ωB97M-V//ωB97X-D3(BJ) run on gaseous TaF4(NCO), name: tetrafluoro(isocyanato)tantalum (remark: not checked against measurements) finished: vertical ionization energy = 12.25 eV, AIE = 10.87 eV, vertical electron affinity = 0.96 eV, adiabatic electron affinity EA_ad = 1.49 eV, negative-ion vertical detachment energy = 2.73 eV
PBEsol on HSE06 geometries run on alpha-quartz silicon(IV) oxide, Mg-for-Si substitution complexed with a N-for-O substitution (Mg_Si–N_O), charge +1, spin 1, about C1 symmetry, nucleus: Si with 4 O at 1.59 to 1.83 Å, 2.92 Å from the atom with the most spin (remark: the isotropic part lacks core polarization) finished: isotropic hyperfine constant a(²⁹Si) = -19.6 MHz, b(²⁹Si) (A∥ = a + 2b) = -2.01 MHz
r2SCAN ΔSCF on r2SCAN+rVV10 geometries run on hydroxylated monoclinic ZrO₂ (-111) facet with 4.5 μ-OH groups per nm², surface O atom (bonded to 2 H and Zr; donating an H bond to O, donating an H bond to S; 0.6 Å above the adsorbate-free surface's top heavy atom) beside reacted H2S (split into SH (on Zr) and H (on O)), adsorbed at a surface density of 0.75 × 10¹⁴ per cm² (remark: its lab check passed, but had no case like this; other products may be lower) finished: O 1s XPS peak position on a binding-energy scale zeroed at the adsorbate-free surface's vacuum level and calibrated with one measured line = 537.83 eV, binding energy offset of the oxygen 1s photoemission peak from the substrate's own peak = 3.17 eV, O 1s BE shift from the substrate line (initial-state part only) = 1.28 eV, final-state contribution to the O 1s core-level shift relative to the substrate peak = 1.89 eV
HSE06-D3(BJ)//r2SCAN+rVV10 run on ScF₃ (bulk) (Pm-3m), etch reaction ScF3(s) + C2H6(g) → ScF2(C2H5)(g) + HF(g) (remark: only r2SCAN+rVV10 has a lab check's verdict) finished: overall reaction energy, normalised to the number of atoms removed = 6.19 eV
HSE06 run on substitutional Ru on the W site in freestanding 2H-WSe₂ monolayer (remark: a hybrid suits the metal reservoir poorly; not checked against measurements) finished: formation energy of the neutral defect relative to bulk hcp Ru and bulk bcc W = 1.83 eV
RPBE at r2SCAN's lattice run on indium gallium zinc oxide (InGaZnO₄) (P2/m, #10), Li-for-Zn substitution complexed with a Si-for-Ga substitution (Li_Zn–Si_Ga), Ga and Zn ordered in rows, charge 0, C1 symmetry, local vibrational mode: the 2nd highest of 4 (remark: its lab check passed, but had no case like this) finished: harmonic vibrational wavenumber = 850 cm-1
transition-state theory on optB88-vdW//r2SCAN+rVV10 run on bare Ru(0001) surface, pentakis(dimethylamido)tantalum adsorbed on a full inhibitor layer of (dimethylamino)trimethylsilane (bound by SiMe3(NMe2) → SiC5H14N* + ½ H2; 1.9 per nm²), at a gas pressure of 10 Pa, in a 1.57 nm² simulation cell (remark: not checked against measurements; with estimated vibrations) finished: log10 θ_eq of the intact molecule at 250 °C, neglecting reactions = -8.8
HSE06 on r2SCAN geometries run on amorphous In-Ga-Zn oxide (In:Ga:Zn = 3:1:2), Ga atom (bonded to 4 O; 3.00 Å from the defect) at interstitial H (charge +1; as a hydroxyl; nearest metals In at 2.6 Å, In at 2.7 Å, In at 2.7 Å, Zn at 2.9 Å and Ga at 3.0 Å) (remark: such values missed their lab check; a learned potential made the glass; the structure isn't a minimum in HSE06) finished: gallium-71 quadrupolar coupling C_Q = -12.9 MHz
B2GP-PLYP-D3(BJ)//ωB97X-D3(BJ) run on gas-phase dissociative electron attachment e⁻ + Hhfac → hfac + H⁻, parent molecule: hexafluoroacetylacetone (enol), hfac: the neutral radical of the hexafluoroacetylacetonato ligand (remark: not checked against measurements) finished: thermochemical threshold at 0 K = 3.75 eV
RPBE//rev-vdW-DF2 run on reaction Rh(CH₂CHCH₂)₃* + O* → Rh(CH₂CHCH₂)₂(CH₂CHCH)* + OH* on the Rh(111) surface (remark: this method puts whole depositions too far uphill) finished: ΔE of reaction with adsorbates at infinite separation = -0.84 eV
PBEsol run on LaRe2Si2 (Imma), r2SCAN structure, axes a < b < c finished: ballistic conductance per unit area across the (001) plane = 0.102 ×10¹⁵ S/m², ballistic conductance per unit area across the (100) plane = 0.290 ×10¹⁵ S/m², ballistic conductance per unit area across the (010) plane = 0.258 ×10¹⁵ S/m², ballistic conductance per unit area across the (110) plane = 0.278 ×10¹⁵ S/m², ballistic conductance per unit area across the (101) plane = 0.287 ×10¹⁵ S/m², ballistic conductance per unit area across the (011) plane = 0.254 ×10¹⁵ S/m²
PBEsol on r2SCAN geometries run on interstitial Be in amorphous Si₃N₄, electron chemical potential at midgap (remark: not checked against measurements; a learned potential made the glass; no lower charge was tried; the guest binds to a flaw of the glass in some cells) finished: thermodynamically stable charge state = 0.00 e
rev-vdW-DF2//r2SCAN+rVV10 run on Si(100)-(2×1), with one H on each dimer atom, reaction Si-H* + SiH3(NSi2H6) → Si-NSi2H6* + SiH4 (ligand's swap with surface hydrogen), 1.18 nm² cell (remark: not checked against measurements; the saddle covers only part of the step) finished: ΔE‡ relative to the adsorbed reactants = 1.54 eV, ΔE_TS (vs. separated reactants) = 1.06 eV, reverse barrier height measured from the adsorbed product state = 1.44 eV, overall activation energy (maximum energy increase from any state to any later state, including desorption) = 1.54 eV
rev-vdW-DF2//r2SCAN+rVV10 run on initially bare monoclinic HfO₂ (-111) surface at a HCl coverage of 10.7 nm⁻², removal of one surface atom as H2O(g), 1.31 nm² surface cell (remark: not checked against measurements; a rebuilt layer, which a real surface needn't reach; an upper bound) finished: ΔE_removal at the most favorable site found, with any ligands drawn from the surface = 0.86 eV
RPBE ΔSCF on r2SCAN+rVV10 geometries run on bare TiN(100) surface, C atom (in C3H5O2; bonded to 2 O and C) of reacted EtCOOH (split into C3H5O2 (on Ti) and H (on Ti)), adsorbed at a surface density of 0.86 × 10¹⁴ per cm² (remark: not checked against measurements; other products may be lower) finished: C 1s binding energy shift relative to C bonded to 2 O and C in gas-phase propionic acid, after adding the work function of the adsorbate-free surface = -4.70 eV
rev-vdW-DF2 run on the reaction PF* → F* + P* on Si-terminated hexagonal MoSi2(10-11) (remark: not checked against measurements) finished: ΔE of reaction with adsorbates at infinite separation = -1.32 eV
LDA on PBEsol geometries run on titanium (Ti) (P6₃/mmc, #194), H atoms randomly occupying interstitial sites, 12.0 defects per 100 lattice sites finished: electronic density of states at the Fermi energy, N(E_F) = 1.2 states/(eV atom)
r2SCAN+rVV10 run on bare Mo(110) surface, HfCl4 adsorbed on a full inhibitor layer of trimethoxy(propyl)silane (bound by Si(nPr)(OMe)3 → SiC5H13O2* + CH2O* + ½ H2; 2.0 per nm²), less one molecule per cell,, 1.54 nm² supercell (remark: not checked against measurements; it binds more strongly between the inhibitors) finished: E_ads of the molecule (negative = bound) = -2.78 eV
LDA run on periodic (111) heterostructure of alternating SrTiO₃ and CaHfO₃ perovskite layers, 3 and 1 cation planes in turn, stress-free, space group R3, pseudocubic axes a ≤ b ≤ c, single domain at 0 K and fixed strain (remark: the same calculation in r2SCAN+rVV10 missed its lab check; the cell is polar, so this may be a frozen ferroelectric's response; omits the quantum motion that keeps real SrTiO3 non-polar) finished: smallest principal component of the static permittivity tensor = 61.8, intermediate principal static relative permittivity = 62.3, maximum static dielectric eigenvalue ε_max = 62.7
LDA on r2SCAN+rVV10 geometries run on 180° DW on (10-10) in wurtzite-type MgS, zigzag polarity inversion boundary (IDB*) (remark: not checked against measurements) finished: σ_DW = 89.1 mJ/m², activation energy per unit area for moving the entire domain wall one step = 182.3 mJ/m²
PBEsol at r2SCAN's lattice run on β-trisilicon tetranitride, Ti-for-Si substitution complexed with interstitial H (Ti_Si–Hᵢ), charge -1, Cs symmetry, local vibrational mode: the 2nd highest of 8 finished: harmonic vibrational wavenumber = 1612 cm-1
r2SCAN+rVV10//rev-vdW-DF2 run on reaction Ir(C2H4)2Cp(g) + 5/2 CH3CH(CH3)OH(g) → Ir(s) + 5/2 CH3C(CH3)O(g) + 9/2 C2H4(g) (remark: this method missed its lab check, putting depositions too far uphill) finished: reaction energy from total electronic energies = 1.98 eV, reaction free energy ΔG(T = 200 °C, p_i = 1 bar for each gas) = -1.34 eV, reaction free energy ΔG(T = 300 °C, p_i = 1 bar for each gas) = -1.96 eV, reaction free energy ΔG(T = 400 °C, p_i = 1 bar for each gas) = -2.57 eV
PBE0-D3(BJ)//ωB97X-D3(BJ) run on dissociative attachment of a free electron to Sb(CF₃)Cl₂ (gas phase, products Sb(CF₃)Cl⁻ and Cl) (remark: not checked against measurements) finished: thermochemical threshold at 0 K = 1.28 eV
r2SCAN+rVV10 run on lone rhenium adatom on Re(0001) finished: shortest distance to an Re atom at the transition state of the lowest-barrier hop = 2.33 Å, elevation above the unadsorbed surface's outermost atom at the activated state of the easiest hop = 1.76 Å, q_Bader at the saddle point of the easiest hop = -0.25 e, abs(m_s) of the adatom from Hirshfeld partitioning, saddle point of the lowest-barrier hop = 0.00 Bohr magnetons